First-principles data

According to r²SCAN+rVV10 with HSE06 band edges, HfSe3 (001) (P21/m) covered by BaF2 (111) (Fm-3m) has a valence offset (film less substrate) of -3.50 eV and a conduction offset (film less substrate) of 4.51 eV.
According to r²SCAN+rVV10, the Ca2Sn (001) (Pnma)/BaO2 (001) (I4/mmm) interface has a work of separation of 2.16 J/m², a shortest distance across of 2.06 Å and an interface dipole of -0.0658 eV.
According to r²SCAN+rVV10, the MgF2 (100) (P42/mnm)/Ba2ZrO4 (001) (I4/mmm) interface has a work of separation of 0.676 J/m², a shortest distance across of 2.01 Å and an interface dipole of 2.89 eV.
According to DFT (r2SCAN), the (001) face of tantalum nickel boride (TaNiB) (Pnma) (NM calculation) has a work function of 4.53 eV.